First-principles data

At the PBEsol on HSE06 geometries level, a tin-vacancy complex (SnSi–VSi) in Si (charge +1, spin 1/2, about C2h symmetry, nucleus: Sn with 6 Si at 2.87 to 2.89 Å, part of the defect, 2.87 Å from the atom with the most spin) (remark: sensitive to the k-mesh) shows a Voronoi spin population of the atom of 0.013 electrons.

According to r²SCAN on HSE06 geometries, the boron–carbon complex (B_{Si}–C_{i}) in 4H-SiC (space group P6_3mc, hexagonal) (4H polytype, charge 0, spin 1/2, on the hexagonal site of Si, about Cs symmetry, nucleus: Si with 4 C at 1.86 to 1.89 Å, 2.65 Å from the atom with the most spin, mean of 2 alike) has a Voronoi spin population of the atom of 0.031 electrons.

At the PBEsol on HSE06 geometries level, zirconium at the silicon position (ZrSi) in α-quartz SiO2 (charge -1, spin 1/2, about C2 symmetry, nucleus: Zr with 4 O at 2.00 to 2.02 Å, part of the defect and with the most spin) (remark: a lower, rearranged state exists) shows a Voronoi spin population of the atom of 0.522 electrons.

At the DD-PBE0 on HSE06 geometries level, tantalum at the hafnium position (TaHf) in monoclinic HfO2 (charge 0, spin 1/2, about C1 symmetry, nucleus: Ta with 7 O at 2.01 to 2.22 Å, part of the defect and with the most spin) shows a Voronoi spin population of the atom of 0.681 electrons.